## Tm2GaGe (P21/m)
r2SCAN results
volume: 22.0 Å³/atom

## alpha-CdP2
HSE06 results
magnetic moment: 0.00 μB/atom